We ran r2SCAN+rVV10 on ScNbCo2Sb2 (Pmn21, orthorhombic) and found that its calculated energy gap is 0.94 eV.
We ran PBEsol on Zn substituting for Cu in MgAgCu (P4/nmm) (1 in 8) and found that its DOS within ~0.4 eV of EF is 0.282 states/eV per atom.
We ran rVV10 on an ultrathin sheet of MnFeS2 (P-4m2, tetragonal) (2 layers) (remark: doubtful: the average over energy may be far from the value at the Fermi level itself, and can even change the other way) and found that its DOS within ~0.2 eV of EF is 0.643 states/eV per atom.
When W at the Mo position in TaVMoRu (P4mm, tetragonal) (1 in 8) is calculated with SOGGA, the DOS within ~0.4 eV of EF is 0.627 states/eV per atom.
We ran PET-OMAD-S+D3(BJ) (machine-learned potential) on an ultrathin sheet of HfSe2 (R-3m, rhombohedral) (1 layer) and found that its heat of formation is -1.13 eV per atom.
We ran rVV10 on As at the S position (site 1 of 4) in ZrWMo2S8 (P-6m2, hexagonal) (1 in 24) (remark: doubtful: the cells may differ in a second way, such as a distortion that only some of them made, so their differences needn't come from the stated change) and found that its DOS within ~0.4 eV of EF is 0.232 states/eV per atom.
We ran r2SCAN on Ta at the Nb position in Ti2NbMo5 (I4/mmm, tetragonal) (1 in 4) and found that its DOS within ~0.4 eV of EF is 0.992 states/eV per atom.
We ran PBEsol on a neutral Te-site vacancy in Y2BiTe (R-3m, rhombohedral) (28-atom cell) and found that its DOS within ~0.4 eV of EF is 0.432 states/eV per atom.